First-principles data

r²SCAN with the gap of HSE06, with independent particles gives BaLa2S4 (space group I-42d, tetragonal) an imaginary part of the film's refractive index at 193 nm of 1.83 and a n (film, λ = 193 nm) of 2.42.
r²SCAN with the gap of HSE06, with independent particles gives Zn3TiSn2N6 (space group Pmc2_1, orthorhombic) an imaginary part of the film's refractive index at 193 nm of 1.45 and a n (film, λ = 193 nm) of 2.49.
r²SCAN with the gap of HSE06, with independent particles predicts that Ac2Ti2O7 (space group Cmc2_1, orthorhombic) has an imaginary part of the film's refractive index at 193 nm of 1.19 and a n (film, λ = 193 nm) of 2.26.
r²SCAN+D4, with independent particles predicts that Hf4C3Cl2 (space group P-3m1, trigonal) has an imaginary part of the film's refractive index at 193 nm of 1.29 and a n (film, λ = 193 nm) of 2.12.
r²SCAN with the gap of HSE06, with independent particles predicts that GaAl3Se6 (space group P3) has an imaginary part of the film's refractive index at 193 nm of 1.50 and a n (film, λ = 193 nm) of 2.49.
r²SCAN+rVV10, with independent particles gives Al5Se8 (space group F-43m, cubic) an imaginary part of the film's refractive index at 193 nm of 2.31, a n (film, λ = 193 nm) of 2.57 and a film thickness required to reach an optical density of 3 at 193 nm of 44 nm.
r²SCAN+rVV10, with independent particles predicts that Hg2ZnIn6P5S4 (space group I-4m2, tetragonal) has an imaginary part of the film's refractive index at 193 nm of 2.16, a n (film, λ = 193 nm) of 1.68 and a film thickness required to reach an optical density of 3 at 193 nm of 50 nm.
r²SCAN, with independent particles predicts that AlB2 (space group I4_1/amd, tetragonal) has an imaginary part of the film's refractive index at 193 nm of 2.76, a n (film, λ = 193 nm) of 2.55 and a film thickness required to reach an optical density of 3 at 193 nm of 37 nm.